DFT results

Calculations on tetragonal KPd₂Pb₂ in I4/mmm with r²SCAN yield a width of the hyperbolic range of photon energy of 0.00 eV, a chroma C* of 7, a lightness L* of 78, a redness a* of -3, a yellowness b* of 7 and a least plasma energy over polarisations of 3.80 eV.
With Boltzmann equation in PET-MAD, on a structure that the potential relaxed and DFT didn't, we obtain for Ga7AlSb8 in F-43m (temperature: 300) a mean lattice thermal conductivity at 300 K by the Boltzmann equation in a learned potential of 38.77 W/(m K), a lattice thermal conductivity in its best direction at 300 K by the Boltzmann equation in a learned potential of 38.77 W/(m K), a lattice thermal conductivity in its worst direction at 300 K by the Boltzmann equation in a learned potential of 38.77 W/(m K), a ratio of the best direction's lattice thermal conductivity to the worst's at 300 K by the Boltzmann equation in a learned potential of 1.00, a mean lattice thermal conductivity with one isotope of each element at 300 K by the Boltzmann equation in a learned potential of 39.79 W/(m K) and a mean width of the phonons, as a share of their frequency, at 300 K by the Boltzmann equation in a learned potential of 0.60 %.
Calculations on Ag2GaBSe4 in I-4 with DD-RSH-CAM with spin-orbit coupling yield a calculated excess of the least direct gap over the band gap by DD-RSH-CAM of 0.00 eV.
Calculations on the (120) facet of orthorhombic Mg₂GaSbN₄ in Pmn2₁ with r2SCAN+rVV10 yield a surface energy of 1.65 J/m².
With Boltzmann equation in r2SCAN, we obtain for monoclinic Lu₂MoO₆ in C2/c a share of the lattice thermal conductivity that is tunnelling between modes at 300 K by the Boltzmann equation in r2SCAN of 21.45 %, a ratio of the best direction's lattice thermal conductivity to the worst's at 300 K by the Boltzmann equation in r2SCAN of 1.44, a lattice thermal conductivity in its worst direction at 300 K by the Boltzmann equation in r2SCAN of 2.21 W/(m K), a mean width of the phonons, as a share of their frequency, at 300 K by the Boltzmann equation in r2SCAN of 2.58 % and a mean lattice thermal conductivity at 300 K by the Boltzmann equation in r2SCAN of 2.60 W/(m K).
With r²SCAN, we obtain for orthorhombic Li₂Pr₂Ge₃ in Cmcm (remark: 4f moments left out) a magnetic moment of 0.00 μB per atom.
Calculations on the (40-1) facet of monoclinic La₂BC in C2/m with r²SCAN yield a surface energy of 0.86 J/m².
With r²SCAN, we obtain for Sc7Au2Se2 in Imm2 (remark: the magnetic order is undecided) a magnetic moment of 0.19 μB per atom.